* orthorhombic AuYMg2 [Cmcm]: BEEF-vdW (remark: doubtful: it includes the strain energy of another functional's geometry) energy of formation -0.47 eV per atom
* Ta4C2SbAs [P-6m2]: SevenNet-0 (machine-learned potential) (remark: without LO-TO splitting) top optical phonon 459 cm⁻¹
* Ga2V2O7 [C2/m], (110) surface, 14.6 Å film: HISS (remark: doubtful: it includes the strain energy of another functional's geometry) surface energy 0.14 J/m²
* trigonal Mo4W2Ta3 [P-3m1], neutral molybdenum vacancy (VMo) (next to 4 Ta and 4 W), 36-atom cell, from the pure elements: DFT (PBEsol) defect formation energy 3.80 eV
* tetragonal TiZrGe [I4/mmm]: r2SCAN-L density of states within about 0.4 eV of the Fermi level 0.992 states/eV per atom
* tilasite (MgCaAsO4F): M05-2X theoretical widest gap near the Fermi level 9.858 eV, theoretical gap between filled and empty levels 9.858 eV
* orthorhombic NiLa2N2 [Fmmm]: DFT (r2SCAN) volume 17.0 Å³ per atom
* trigonal TaTiVC3 [P3m1], neutral carbon vacancy (Vac_C) (next to 3 Ta and 3 Ti), 24-atom cell, from the pure elements: DFT (r2SCAN) defect formation energy 1.15 eV
* TaIrGe [F-43m], (110) surface, 8.4 Å film: r2SCAN+D3(BJ) surface energy 2.92 J/m²
* alpha-PbO2-type SnO2 [Pbcn], gold-for-tin substitution (AuSn), 1 in 8: BEEF-vdW net spin moment of the cell 1 μB, largest spin moment on one atom 0.362 μB
* monoclinic Hg3Tl2Se4 [C2/c], arsenic-for-selenium substitution (AsSe) (site 1 of 2), 1 in 16: DFT-LDA (remark: doubtful: it includes the strain energy of another functional's geometry) substitution energy 1.27 eV
* YScAs [P4/nmm], (101) surface, 14.4 Å film: DFT (PBEsol) density of states within about 0.2 eV of the Fermi level 1.151 states/eV per atom
* monoclinic Au6PdCoMn [Cm]: hybrid DFT (HSE06) volume 16.6 Å³ per atom
* monoclinic W2NbS3TeSe2 [Cm]: HSE06+D3(BJ) (remark: doubtful: it includes the strain energy of another functional's geometry) energy of formation -0.81 eV per atom
* Pt3Pd3GeSi2 [P3]: HISS density of states within about 0.4 eV of the Fermi level 0.144 states/eV per atom
* orthorhombic Al2Ga2PAs3 [Amm2], neutral aluminum vacancy (VAl) (next to 4 As), 32-atom cell, from the pure elements: MACE-MPA-0 (machine-learned potential) defect formation energy 3.11 eV